* N_O-F complex near the a-HfO2/a-In2O3 interface, a-In2O3 side of interface 1, d = 2.3 Å: HSE06 (remark: one site in one model; this method missed its lab check) isotropic N-14 hyperfine coupling of the atom with the most spin (charge state +3) 53.8 MHz
* oxygen-vacancy–nitrogen complex near the amorphous HfO2/amorphous SiO2 interface (model no. 2), a-HfO2 side of interface 1, d = 1.0 Å: HSE06 (remark: one site in one model; this method missed its lab check) isotropic N-14 hyperfine coupling of the atom with the most spin (charge state 0) 22.9 MHz
* an N dangling bond (backed by three Ga) with Se in place of the N near the interface of Si3N4 on the polar faces of GaN, 1.0 Å into the GaN from interface 2, the N face, (000-1), of GaN against Si3N4: HSE06 (remark: one site in one model; this method missed its lab check) isotropic N-14 hyperfine coupling of the atom with the most spin (charge state +1) 49.6 MHz
* N on O's site near the interface of SiO2 on the polar faces of Al0.25Ga0.75N, 2.2 Å into the amorphous SiO2 from interface 1, the metal face, (0001), of Al0.25Ga0.75N against SiO2, at a site bonded to 2 Si: HSE06 (remark: one site in one model; this method missed its lab check) isotropic N-14 hyperfine coupling of the atom with the most spin (charge state 0) 28.1 MHz
* N replacing O near the interface of an amorphous HfO2 layer on amorphous InGaZn4O7, d = 0.7 Å from interface 2 into a-HfO2, local coordination 3 × Hf: HSE06 (remark: one site in one model; the defect moves or rebonds away from this site; its depth differs with its charge; this method missed its lab check) isotropic N-14 hyperfine coupling of the atom with the most spin (charge state +4) 41.0 MHz
* oxygen-vacancy–nitrogen complex near the interface of a-Al2O3-capped β-Ga2O3(-201), a-Al2O3 side of interface 1, d = 1.1 Å: HSE06 (remark: one site in one model; this method missed its lab check) isotropic N-14 hyperfine coupling of the atom with the most spin (charge state +2) 31.0 MHz
* an Al vacancy near the interface of Al2O3 on Al0.25Ga0.75N(0001), 3.4 Å into the Al0.25Ga0.75N from interface 1, the Ga face, (0001), of Al0.25Ga0.75N against Al2O3, at a site bonded to 4 N: HSE06 (remark: one site in one model; the defect moves or rebonds away from this site; this method missed its lab check) isotropic N-14 hyperfine coupling of the atom with the most spin (charge state +2) 57.9 MHz